First-principles data

monoclinic Sc5AlN6 (C2/m, no. 12), (1 0 0) slab, 19.9 Å slab | PBEsol | work function: 3.39 eV
In2AlP2As (P3m1), (11-20) surface, 6.1 Å film | HSEsol | valence band maximum below the vacuum level: 5.74 eV
triclinic Hf5ZrCN5 (P1, no. 1), O replacing C (O_C), on 1 of 4 sublattice sites | PBEsol | lattice constant a: 3.201 Å | b: 5.541 Å | length of lattice vector c: 8.474 Å | average distance from the dopant site to its 6 nearest neighbors: 2.341 Å | ΔV/V (per-atom volumes): -0.246 %
BiSbS3 (Cm), sheet, 1 layer | HSE06 | calculated VBM–CBM gap: 1.92 eV